Calculated properties

When electrons in BaSiO3 in C2/c is calculated with HSE06+SOC, the maximum S²σ/τ at room temperature is 2.8 ×10¹⁰ W/(m K² s), the maximum S²σ/τ at 600 K is 7.9 ×10¹⁰ W/(m K² s) and the maximum S²σ/τ at 900 K is 14 ×10¹⁰ W/(m K² s). We ran r2SCAN on calcium tungstate in P2/c (absolute temperature 600 K) and found that its ω at 50% κph accumulation is 72 cm⁻¹ and its ω at 90% κph accumulation is 636 cm⁻¹.